r2SCAN gives Cd4Al6O12S (I-43m) a vibrational free energy F<sub>vib</sub> at T = 50 K of 76 meV atom⁻¹, a vibrational free energy F<sub>vib</sub> at T = 100 K of 74 meV atom⁻¹, a vibrational free energy F<sub>vib</sub> at T = 200 K of 65 meV atom⁻¹, a vibrational free energy F<sub>vib</sub> at T = 298 K of 48 meV atom⁻¹, a vibrational free energy F<sub>vib</sub> at T = 600 K of -36 meV atom⁻¹ and a vibrational free energy F<sub>vib</sub> at T = 1000 K of -202 meV atom⁻¹. r2SCAN gives delta-Pd<sub>2</sub>Al<sub>3</sub> (P-3m1) a vibrational free energy F<sub>vib</sub> at T = 50 K of 39 meV atom⁻¹, a vibrational free energy F<sub>vib</sub> at T = 100 K of 37 meV atom⁻¹, a vibrational free energy F<sub>vib</sub> at T = 200 K of 23 meV atom⁻¹, a vibrational free energy F<sub>vib</sub> at T = 298 K of -1 meV atom⁻¹, a vibrational free energy F<sub>vib</sub> at T = 600 K of -116 meV atom⁻¹ and a vibrational free energy F<sub>vib</sub> at T = 1000 K of -328 meV atom⁻¹. r2SCAN gives PtGaO<sub>4</sub> (I4<sub>1</sub>md) a vibrational free energy F<sub>vib</sub> at T = 50 K of 75 meV atom⁻¹, a vibrational free energy F<sub>vib</sub> at T = 100 K of 74 meV atom⁻¹, a vibrational free energy F<sub>vib</sub> at T = 200 K of 67 meV atom⁻¹, a vibrational free energy F<sub>vib</sub> at T = 298 K of 53 meV atom⁻¹, a vibrational free energy F<sub>vib</sub> at T = 600 K of -23 meV atom⁻¹ and a vibrational free energy F<sub>vib</sub> at T = 1000 K of -178 meV atom⁻¹. r2SCAN predicts that Sr<sub>2</sub>SnO<sub>2</sub>S<sub>2</sub> (C2/m) has a vibrational free energy F<sub>vib</sub> at T = 50 K of 43 meV atom⁻¹, a vibrational free energy F<sub>vib</sub> at T = 100 K of 40 meV atom⁻¹, a vibrational free energy F<sub>vib</sub> at T = 200 K of 24 meV atom⁻¹, a vibrational free energy F<sub>vib</sub> at T = 298 K of -1 meV atom⁻¹, a vibrational free energy F<sub>vib</sub> at T = 600 K of -118 meV atom⁻¹ and a vibrational free energy F<sub>vib</sub> at T = 1000 K of -332 meV atom⁻¹. r²SCAN+rVV10 predicts that methylammonium hexafluorosilicate (Pnnm) has a vibrational free energy F<sub>vib</sub> at T = 50 K of 212 meV atom⁻¹, a vibrational free energy F<sub>vib</sub> at T = 100 K of 211 meV atom⁻¹, a vibrational free energy F<sub>vib</sub> at T = 200 K of 204 meV atom⁻¹, a vibrational free energy F<sub>vib</sub> at T = 298 K of 192 meV atom⁻¹, a vibrational free energy F<sub>vib</sub> at T = 600 K of 136 meV atom⁻¹ and a vibrational free energy F<sub>vib</sub> at T = 1000 K of 23 meV atom⁻¹. r²SCAN+rVV10 gives BaZnCl<sub>4</sub> (Pbcn) a vibrational free energy F<sub>vib</sub> at T = 50 K of 26 meV atom⁻¹, a vibrational free energy F<sub>vib</sub> at T = 100 K of 20 meV atom⁻¹, a vibrational free energy F<sub>vib</sub> at T = 200 K of -5 meV atom⁻¹, a vibrational free energy F<sub>vib</sub> at T = 298 K of -41 meV atom⁻¹, a vibrational free energy F<sub>vib</sub> at T = 600 K of -193 meV atom⁻¹ and a vibrational free energy F<sub>vib</sub> at T = 1000 K of -456 meV atom⁻¹. r2SCAN predicts that Sr2ZnO3 (C2/c) has a vibrational free energy F<sub>vib</sub> at T = 50 K of 47 meV atom⁻¹, a vibrational free energy F<sub>vib</sub> at T = 100 K of 45 meV atom⁻¹, a vibrational free energy F<sub>vib</sub> at T = 200 K of 31 meV atom⁻¹, a vibrational free energy F<sub>vib</sub> at T = 298 K of 8 meV atom⁻¹, a vibrational free energy F<sub>vib</sub> at T = 600 K of -102 meV atom⁻¹ and a vibrational free energy F<sub>vib</sub> at T = 1000 K of -305 meV atom⁻¹. r2SCAN predicts that CuZn<sub>2</sub>F<sub>6</sub> (P2<sub>1</sub>/c) has a vibrational free energy F<sub>vib</sub> at T = 50 K of 48 meV atom⁻¹, a vibrational free energy F<sub>vib</sub> at T = 100 K of 46 meV atom⁻¹, a vibrational free energy F<sub>vib</sub> at T = 200 K of 33 meV atom⁻¹, a vibrational free energy F<sub>vib</sub> at T = 298 K of 11 meV atom⁻¹, a vibrational free energy F<sub>vib</sub> at T = 600 K of -95 meV atom⁻¹ and a vibrational free energy F<sub>vib</sub> at T = 1000 K of -294 meV atom⁻¹. r²SCAN+U gives InVO(PO4) (P-1) a vibrational free energy F<sub>vib</sub> at T = 50 K of 83 meV atom⁻¹, a vibrational free energy F<sub>vib</sub> at T = 100 K of 82 meV atom⁻¹, a vibrational free energy F<sub>vib</sub> at T = 200 K of 75 meV atom⁻¹, a vibrational free energy F<sub>vib</sub> at T = 298 K of 61 meV atom⁻¹, a vibrational free energy F<sub>vib</sub> at T = 600 K of -15 meV atom⁻¹ and a vibrational free energy F<sub>vib</sub> at T = 1000 K of -169 meV atom⁻¹. r²SCAN+U gives Bi2Fe4O9 (Pbam) a vibrational free energy F<sub>vib</sub> at T = 50 K of 61 meV atom⁻¹, a vibrational free energy F<sub>vib</sub> at T = 100 K of 59 meV atom⁻¹, a vibrational free energy F<sub>vib</sub> at T = 200 K of 48 meV atom⁻¹, a vibrational free energy F<sub>vib</sub> at T = 298 K of 29 meV atom⁻¹, a vibrational free energy F<sub>vib</sub> at T = 600 K of -65 meV atom⁻¹ and a vibrational free energy F<sub>vib</sub> at T = 1000 K of -247 meV atom⁻¹. r²SCAN+rVV10 gives BaAu<sub>2</sub>GeSe<sub>2</sub>S<sub>2</sub> (C2) a vibrational free energy F<sub>vib</sub> at T = 50 K of 27 meV atom⁻¹, a vibrational free energy F<sub>vib</sub> at T = 100 K of 20 meV atom⁻¹, a vibrational free energy F<sub>vib</sub> at T = 200 K of -7 meV atom⁻¹, a vibrational free energy F<sub>vib</sub> at T = 298 K of -44 meV atom⁻¹, a vibrational free energy F<sub>vib</sub> at T = 600 K of -200 meV atom⁻¹ and a vibrational free energy F<sub>vib</sub> at T = 1000 K of -468 meV atom⁻¹. r²SCAN+U gives InGaCrF<sub>6</sub> (C2) a vibrational free energy F<sub>vib</sub> at T = 50 K of 45 meV atom⁻¹, a vibrational free energy F<sub>vib</sub> at T = 100 K of 41 meV atom⁻¹, a vibrational free energy F<sub>vib</sub> at T = 200 K of 24 meV atom⁻¹, a vibrational free energy F<sub>vib</sub> at T = 298 K of -2 meV atom⁻¹, a vibrational free energy F<sub>vib</sub> at T = 600 K of -123 meV atom⁻¹ and a vibrational free energy F<sub>vib</sub> at T = 1000 K of -340 meV atom⁻¹. r2SCAN predicts that Ga<sub>4</sub>As<sub>3</sub>N (P-43m) has a vibrational free energy F<sub>vib</sub> at T = 50 K of 40 meV atom⁻¹, a vibrational free energy F<sub>vib</sub> at T = 100 K of 37 meV atom⁻¹, a vibrational free energy F<sub>vib</sub> at T = 200 K of 21 meV atom⁻¹, a vibrational free energy F<sub>vib</sub> at T = 298 K of -4 meV atom⁻¹, a vibrational free energy F<sub>vib</sub> at T = 600 K of -124 meV atom⁻¹ and a vibrational free energy F<sub>vib</sub> at T = 1000 K of -341 meV atom⁻¹. r²SCAN+rVV10 gives titanium trisulfide (P2<sub>1</sub>/m) a vibrational free energy F<sub>vib</sub> at T = 50 K of 48 meV atom⁻¹, a vibrational free energy F<sub>vib</sub> at T = 100 K of 46 meV atom⁻¹, a vibrational free energy F<sub>vib</sub> at T = 200 K of 34 meV atom⁻¹, a vibrational free energy F<sub>vib</sub> at T = 298 K of 13 meV atom⁻¹, a vibrational free energy F<sub>vib</sub> at T = 600 K of -92 meV atom⁻¹ and a vibrational free energy F<sub>vib</sub> at T = 1000 K of -288 meV atom⁻¹. r²SCAN+U predicts that elpasolite Cs<sub>2</sub>KFeF<sub>6</sub> has a vibrational free energy F<sub>vib</sub> at T = 50 K of 36 meV atom⁻¹, a vibrational free energy F<sub>vib</sub> at T = 100 K of 32 meV atom⁻¹, a vibrational free energy F<sub>vib</sub> at T = 200 K of 12 meV atom⁻¹, a vibrational free energy F<sub>vib</sub> at T = 298 K of -18 meV atom⁻¹, a vibrational free energy F<sub>vib</sub> at T = 600 K of -152 meV atom⁻¹ and a vibrational free energy F<sub>vib</sub> at T = 1000 K of -388 meV atom⁻¹. r2SCAN gives Cu2ZnSiSe2S2 (Fmm2) a vibrational free energy F<sub>vib</sub> at T = 50 K of 37 meV atom⁻¹, a vibrational free energy F<sub>vib</sub> at T = 100 K of 34 meV atom⁻¹, a vibrational free energy F<sub>vib</sub> at T = 200 K of 16 meV atom⁻¹, a vibrational free energy F<sub>vib</sub> at T = 298 K of -12 meV atom⁻¹, a vibrational free energy F<sub>vib</sub> at T = 600 K of -138 meV atom⁻¹ and a vibrational free energy F<sub>vib</sub> at T = 1000 K of -365 meV atom⁻¹.